Compound  Symmetry  System  Method  Volume [Å3/atom]
monoclinic Pb4SSe2Te  C2/m, No. 12  (001) plane strained biaxially by -0.75%  PET-OMAD-S (machine-learned potential)  28.7
Cd2HgS2Se  Imm2  -  Stillinger-Weber (force field)  25.9